Computed values

formula	method	remark	minimum thermal conductivity at room temperature (Cahill-Pohl model) [W/mK]	Cahill minimum lattice thermal conductivity κ$_{min}$ at high temperature [W/mK]	longitudinal speed of sound [km s⁻¹]	shear sound velocity [km s⁻¹]
amorphous Ge$_{35}$As$_{28}$Se$_{37}$ (at.%)	r2SCAN+rVV10	a learned potential made the glass; its conductivities tend to be high	0.36	0.37	2.80	1.55
amorphous Si$_{0.92}$B$_{0.08}$O$_{0.107}$N$_{1.235}$	r2SCAN+rVV10	a learned potential made the glass	1.6	2.4	9.95	5.76
amorphous Ga29In29Sn29Zn13 oxide	r2SCAN+rVV10	a learned potential made the glass	0.96	1.1	5.20	2.63
amorphous Ge$_{46}$Te$_{41}$Se$_{13}$ (at.%)	r2SCAN+rVV10	a learned potential made the glass; its conductivities tend to be high	0.30	0.30	2.53	1.38
amorphous Si$_{33}$S$_{67}$ (at.%)	r2SCAN+rVV10	a learned potential made the glass; its conductivities tend to be high	0.35	0.35	2.85	1.56
amorphous (SiO$_2$)$_{0.66}$(ZrO$_2$)$_{0.23}$(ZnO)$_{0.11}$	r2SCAN+rVV10	a learned potential made the glass	0.97	1.1	5.35	3.06
amorphous Ti79Al21 oxide	r2SCAN+rVV10	a learned potential made the glass	1.3	1.6	6.90	3.67
amorphous Zr$_{0.85}$Ba$_{0.15}$O$_{1.345}$N$_{0.336}$	r2SCAN+rVV10	a learned potential made the glass	0.96	1.1	5.49	2.87